When SnCF8 in Pc is calculated with r2SCAN+rVV10, the formation energy from the elements is -2.32 eV atom⁻¹.
When orthorhombic MnPtO4 in Fdd2 is calculated with BEEF-vdW, the formation energy from the elements is -1.05 eV atom⁻¹.
When Ti18Ga22N9 in C2/m (no spin) is calculated with r²SCAN, the formation energy from the elements is -0.95 eV atom⁻¹.
We ran r2SCAN+rVV10 on hexagonal molybdenum(III) bromide (MoBr3) in P-62m and found that its formation energy from the elements is -0.77 eV atom⁻¹. In the lab, MoBr3 (phase not stated) shows a formation enthalpy of -283.7 kJ/mol, or -0.7351 eV/atom (298.15 K, equilibrium measurements).
When Ti3Mn3Sn2 in Pn-3m is calculated with r²SCAN, the formation energy from the elements is -0.25 eV atom⁻¹.
We ran r2SCAN+rVV10 on orthorhombic RuIr2O7 in P21212 and found that its formation energy from the elements is -0.96 eV atom⁻¹.
When trigonal Na2AgLuBr6 in P-31c (NSP calculation) is calculated with r2SCAN+rVV10, the formation energy from the elements is -1.61 eV atom⁻¹.
When Sc3AlN4 in Cmc21 is calculated with r²SCAN, the formation energy from the elements is -2.00 eV atom⁻¹.